Ta2W2Mo (I4mm), +3% biaxial strain in the (001) plane by LAK => density of states within about 0.2 eV of the Fermi energy 0.554 states/eV per atom
NbWS4, 2D slab, +1.2% in-plane biaxial strain by AM05 => density of states within about 0.2 eV of the Fermi energy 0.432 states/eV per atom, strain energy E_s 4.138 meV per atom, mean in-plane 2D stress (positive = tensile) 1.823 N/m
Ta2WN3 (No. 174) by PW91 => density of states within about 0.2 eV of the Fermi energy 0.393 states/eV per atom
LiFe2ZnAs2 (P4mm), +2% uniaxial strain along [001], other dimensions held by SCAN => density of states within about 0.2 eV of the Fermi energy 0.508 states/eV per atom